Formula  Space group  Case  Theory  Remark  Result
2,2,6,6-tetramethyl-3,5-heptanedione (enol) adsorbed on amorphous SiO2 with 4.1 Si-CH3 per nm²  -  molecular adsorption, coverage 0.34 nm⁻²  r2SCAN+rVV10  one small patch, and a learned potential made the glass; at best metastable, as a reacted form is lower in r2SCAN+rVV10  substrate deformation energy E_def,sub 0.03 eV; energy cost of distorting the adsorbate from its free geometry to its adsorbed geometry 0.04 eV; adsorbate-surface interaction energy E_int at the adsorbed geometry -0.78 eV; adsorption energy contribution from nonlocal vdW correlation -0.60 eV
hydroxylated anatase TiO2(001) surface with a terminal OH density of 4.7 nm⁻²  -  reaction O-H* + SiCl4 → O-SiCl3* + HCl (first ligand exchange), lateral cell area of 1.28 nm²  rev-vdW-DF2//r2SCAN+rVV10  r2SCAN+rVV10 missed its lab check on barriers; a lower path may exist; the saddle covers only part of the step  transition-state energy relative to the separated reactants 0.34 eV; activation energy of the reverse reaction starting from the adsorbed products 1.01 eV
amorphous InGaZnO4 with 6.9×10¹⁴ OH/cm²  -  reaction O-H* + O-Ta(NMe2)4* → (O)2Ta(NMe2)3* + HNMe2 (later ligand exchange; following O-H* + Ta(NMe2)5 → O-Ta(NMe2)4* + HNMe2; the grafted Ta is bonded to two O of the surface), lateral cell area of 1.16 nm²  r2SCAN+rVV10  this method missed its lab check on barriers; a higher saddle may lie on the way; one patch of a glass that a learned potential made  activation energy 0.96 eV; activation energy of the reverse reaction starting from the adsorbed products 0.35 eV; ΔE‡_overall, largest rise from any state to a subsequent one, desorption step included 1.59 eV
polar orthorhombic (Pca21) ZrO2 with Mg on 3.12% of the cation sites and compensating vacancies on 1.56% of the O sites  -  +2% biaxial strain relative to the polar phase's (001) plane, lowest-energy orientation for this phase, one Zr31MgO63 SQS cell  r2SCAN+rVV10  -  effective coordination number of Mg 5.1; mean bond length around Mg 2.096 Å; effective coordination number of Zr 6.5; mean bond length around Zr 2.149 Å; effective coordination number of O 3.3; mean bond length around O 2.148 Å
a single Cu adatom on Cu(100) with Al in a quarter of its top layer  -  -  r2SCAN+rVV10  the added element's arrangement is assumed  distance to the closest Cu atom at the transition state for the easiest surface hop 2.28 Å; saddle-point height over the outermost atom of the clean surface, lowest-energy hopping path 1.82 Å; Bader charge at the transition state of the lowest-barrier hop -0.35 e; abs(μ_spin) on the adatom (Hirshfeld, easiest-hop saddle) 0.00 μB
Si  -  Pt–Na complex (Pt_Si–Na_i), net spin moment: 1 μB for charge +2, 0 μB for charge +1  HISS  the spin is unsure; the pair isn't bound at some charges; such values missed their lab check  vertical emission energy for radiative capture of an electron by the defect in charge state +2 1.16 eV; Franck-Condon photoionization energy for hole release from charge +2 0.26 eV
the reaction C2H6* → 2 CH3* on Hf/N-terminated HfN(100)  -  -  rev-vdW-DF2  this method missed its lab check; the program warned about an electronic state  activation energy from the adsorbed reactant 2.23 eV; TS energy vs. gas-phase reactant 1.93 eV
CuAu-I ordered InGaAs2  P-4m2, No. 115  substitutional Cu on the Ga site, chemically ordered alloy, most stable configuration at every charge state  HSE06  not checked against measurements  lowest diagonal component of the elastic dipole tensor in its principal axes, for charge state -1 and a Fermi level at the valence band edge (positive if it swells the crystal) -3.5 eV; median eigenvalue of Pij for q = -1 and EF = Ev (positive = lattice expansion) -1.5 eV; largest principal value of the elastic dipole tensor in charge state -1 with the Fermi level at the VBM (positive for lattice expansion) -1.5 eV
Al0.75Sc0.25N (wurtzite), Ca content 2.08% and Hf content 2.08% of cation sites  -  fully relaxed, single Al34Sc12HfCaN48 SQS  PBEsol  -  longitudinal acoustic velocity along c (open circuit) 8.64 km/s
substitutional Pt at a site 2.2 Å below the Ir(111) surface  -  -  rev-vdW-DF2  -  h_Pt above the clean-surface top atomic plane -2.18 Å; off-centre displacement of the platinum atom 0.00 Å; shortest d(Pt–Ir) 2.74 Å; Bader charge of the platinum atom -0.11 e; maximum atomic displacement d_max in the host 0.06 Å
Σ97 (5 5 12)[1-10] symmetric tilt grain boundary in bcc Ta  -  -  PBEsol  not checked against measurements; may depend on the cell's size  W_sep 5.06 J m⁻²
Ta(NH3)F(ads) on nitrogen-terminated ε-TaN(10-11)  -  -  rev-vdW-DF2  -  Bader net charge Q_ads 0.90 e; work function change upon adsorption at one adsorbate per 1.12 nm² -0.34 eV; highest harmonic vibrational frequency of the adsorbate 3399 cm⁻¹
adsorbed H atom on H-precovered Mo(110), precoverage 11.4 × 10¹⁴ cm⁻²  -  lateral cell area: 1.75 nm²  rev-vdW-DF2  -  Bader net charge Q_ads -0.43 e; adsorption-induced work function shift Δφ 0.00 eV; highest harmonic vibrational frequency of the adsorbate 1235 cm⁻¹
CHOH* → HCO* + H* on Co/Si-terminated CoSi(100)  -  -  rev-vdW-DF2  not checked against measurements  surface reaction energy ΔE, each adsorbate in its own cell -0.41 eV
fluorosilicate glass (SiOF) with 7% F (modelled as Si36F8O68)  -  reaction Si-O + NH3 → Si-NH2 + H-O of one molecule with one Si-O bond, at one 1.63 Å bond picked for a low transition state and for a low product, with the attacked Si bonded to 4 O, and the leaving O to 2 Si at an angle of 123° to the bond  r2SCAN+rVV10  this method missed its lab check on reaction energies; the glass is a bond-switching model  energy of reaction from the separated gas molecule and glass, negative when energetically favored -0.07 eV
amorphous gallium-zinc oxide (1:1 Ga:Zn)  -  O atom (bonded to 2 Ga and 1 Zn; 2.71 Å from the defect) at an O vacancy holding one H (charge +1; as H on metal; the missing O was bonded to 2 Ga and 2 Zn; nearest metals Zn at 1.6 Å, Zn at 1.9 Å, Ga at 3.1 Å, Zn at 3.1 Å and Ga at 3.2 Å)  LAK on r2SCAN geometries  such values missed their lab check; a learned potential made the glass; includes a lasting rearrangement of the glass  oxygen-17 quadrupolar coupling C_Q 5.13 MHz
the gas-phase insertion TaBr5 + SiCl2 → Ta(SiBrCl2)Br4  -  -  ωB97X-D3(BJ)  the bond is only partly broken in the product  reaction entropy ΔSr (298 K, 1 bar) -177.4 J/(mol K); reaction zero-point energy change ΔE_ZPE 6.2 kJ/mol
a Si vacancy near the interface of pseudomorphic Si0.75Ge0.25 on Si(001)  -  2.0 Å into the Si from interface 1, at a site bonded to 4 Si  HSE06  one site in one model; shallow levels aren't counted; a nearby site is lower; a lower state of another sort isn't counted  most stable defect charge state with the Fermi energy at the valence-band maximum of Si0.75Ge0.25 0.00 e; stable charge state at the CBM of Si0.75Ge0.25 -2 e
hydroxylated monoclinic HfO2 (-111) facet with 2.3 terminal OH and 2.3 μ-OH groups per nm²  -  surface O atom (bonded to H and Hf, and to B of the adsorbate; 0.2 Å above the adsorbate-free surface's top heavy atom) beside reacted B2H6 (rearranged), adsorbed at a surface density of 0.76 × 10¹⁴ per cm²  PBEsol ΔSCF on r2SCAN+rVV10 geometries  its lab check passed, but had no case like this; other products may be lower  EB(O 1s) (adsorbate-free surface E_vac = 0, calibrated to one experimental line) 538.42 eV; binding energy offset of the oxygen 1s photoemission peak from the substrate's own peak 3.07 eV
formation of the [VO2(OH)2]⁻ anion by H⁺ release from aqueous [VO(OH)3]  -  -  PBE0-D3(BJ)/SMD//B3LYP-D4 with 12 explicit outer waters  the same calculation in ωB97M-V/SMD missed its lab check; the method's mean absolute error on like measurements is 2.2 log units  pKa (25 °C) 1.5
cluster of 5 Ti atoms on the bare TiN(100) surface  -  adsorption only, no surface reaction  r2SCAN+rVV10  this method missed its lab check  energy of the heaped or upright form less the flat-lying form 0.33 eV
N_1 on clean AlN(10-10)  -  -  rev-vdW-DF2  not checked against measurements  energy of adsorption from the free atom (negative for stable adsorption) -2.802 eV
Ru(0001)-(2×2)-O (0.25 ML, hcp sites)  -  RuO4 adsorbed, slab cell with a surface area of 1.01 nm²  optB88-vdW//r2SCAN+rVV10  not checked against measurements; a lower, reacted state exists  molecular adsorption energy (negative if bound) -3.16 eV
gas-phase ligand-exchange reaction PtCl2(CO)2 + BH3 → PtHCl(CO)2 + BH2Cl  -  -  ωB97M-V//ωB97X-D3(BJ)  not checked against measurements  ΔH‡ (298 K, singlet path, vs. separated reactants) -14.9 kJ/mol
amorphous In-Ga-Zn oxide (In:Ga:Zn = 1:3:6)  -  Zn atom (bonded to 4 O and 1 H; to 5 O without the defect; 2.20 Å from the defect) at an O vacancy holding one H (charge -1; as H on metal; the missing O was bonded to 2 Ga and 2 Zn; nearest metals Ga at 1.8 Å, Ga at 2.2 Å, Zn at 2.4 Å, Zn at 2.6 Å and Zn at 2.9 Å)  LAK on r2SCAN geometries  such values missed their lab check; a learned potential made the glass; metals trap two of the electrons, and in HSE06 such forms are almost never as stable as charge +1  ⁶⁷Zn NQCC (C_Q) -21.3 MHz
gaseous Mo(NtBu)Me2⁻  -  doublet, anion of: (tert-butylimido)dimethylmolybdenum  PBE0-D3(BJ)//ωB97X-D3(BJ)  a ground state's spin is unsure  electronic energy difference E(quartet) − E(doublet) -0.05 eV
Ag adatom on free-standing graphene with a hexavacancy (one six-membered ring missing) whose 6 rim atoms are replaced by N  -  at its final position after adsorption  r2SCAN+rVV10  -  Ag Bader charge 0.69 e; Hirshfeld magnetic moment of Ag 0.00 μB; net spin moment 0 μB; shortest Ag–N interatomic distance 2.52 Å
aqueous conversion of [Hf(C2H3O2)(OH)5]²⁻ (distorted pentagonal bipyramidal, singlet, ligand bound by 2 carboxyl O) to [Hf(C2H3O2)(OH)5(H2O)]²⁻ (pentagonal bipyramidal, singlet, ligand bound by 1 carboxyl O)  -  balanced by liquid water; ligand, in any protonation state: acetate  r2SCAN-D4/SMD//B3LYP-D4 with no outer waters  not checked against measurements  standard-state Gibbs free energy change (25 °C) 20.8 kJ/mol
Ni3Te2  P21/m  r2SCAN structure, axes b < a < c  r2SCAN with spin–orbit coupling  -  average Fermi velocity 3.11 ×10⁵ m/s
HF-induced splitting of the Si–N bond in a water-solvated silicon nitride cluster (Si(NH2)3-NHSi(NH2)3)  -  3 additional explicit water molecules, 1 M etchant, associative mechanism  ωB97M-V/SMD//B3LYP-D4  this method missed its lab check  Gibbs free energy of association of the separated reactants into the reactant complex at 25 °C -13.0 kJ/mol; activation free energy from the separated reactants to the first transition state (Si–F bond formation) at 25 °C 16.9 kJ/mol; ΔG of the first intermediate (adduct) vs. separated reactants at 25 °C -46.1 kJ/mol; ΔG of the second intermediate vs. separated reactants (adduct, 25 °C) -3.6 kJ/mol; free energy of the H-transfer transition state TS3 relative to the isolated reactants at 25 °C 7.3 kJ/mol; Int3 adduct free energy vs. free reactants (25 °C) -24.3 kJ/mol
gas-phase dissociative ionization e⁻ + MoCl4(NMe2) → MoCl3(NMe2)⁺ + Cl + 2 e⁻  -  -  r2SCAN-D4//ωB97X-D3(BJ)  not checked against measurements  0 K thermochemical threshold energy 9.83 eV
RuAl(110) with 4.0 Cl per nm² on its terrace  -  etch step *AlCl + *Cl → AlCl2(g) (the Al is an adatom, and takes Cl from the terrace), 1.00 nm² cell  r2SCAN+rVV10  not checked against measurements; r2SCAN+rVV10's magnetism here may be an artefact  activation energy 0.39 eV; Ea,rev (from the adsorbed products) 0.13 eV